Calculated properties

Q: What does r²SCAN+rVV10 give for C2H6Cd [P21/c]?
A: The mean Bader basin volume (Cd) is 22.4 Å³, the mean Bader basin volume (C) is 12.7 Å³ and the mean Bader basin volume (H) is 6.9 Å³.

Q: What does r²SCAN+U give for CsUNpO6 [Imma, orthorhombic]?
A: The net moment is 0.00 μB per atom.

Task: estimate the DFT-r2SCAN result for Ba3Ti4Ta4O21 [C2/c].
Answer: energy above hull 0.0 meV/atom, cohesive energy 6.97 eV/atom, density 6.60 g/cm³ and formation energy with spin-orbit coupling -3.330 eV/atom

Q: What does DFT-r2SCAN give for BiSc2WO8 [Cmmm, orthorhombic]?
A: The permittivity at 633 nm (ε1) is 5.2 and the permittivity at 633 nm (ε2) is 0.70.